| Formula | Space group | System | Method | Remark | d_min(B-V) [Å] | d(B–V_C) with the vacancy at the nearest ideal C site [Å] |
|---|---|---|---|---|---|---|
| cubic VC | Fm-3m | V_C–B complex, B coordinated by 6 V | r2SCAN meta-GGA | run without spin, though r2SCAN would give the crystal moments | 2.12 | 0.00 |